Calculated properties

r2SCAN predicts that I migration by the interstitial mechanism in NiAl (space group Pm-3m) (at rest I takes a site of Al and pushes that atom out, at the highest saddle for diffusion in three dimensions, I next to 8 Ni and 6 Al, host Al/Ni displaced off the lattice sites) has a Bader charge of I of -0.45 e and a Bader volume of I of 20.1 Å³. r²SCAN on r²SCAN+rVV10 geometries predicts that an I atom (bonded to Hf) of intact adsorbed HfI4 on bare monoclinic ZrO2(-111) (coverage 0.75 per nm²) has a Bader charge of I (ground state) of -0.56 e, a Bader charge of I (with the core hole, counting its charge) of 0.12 e and an adsorbate's gain of Bader electrons with the core hole (which overstates the charge transfer) of 0.24.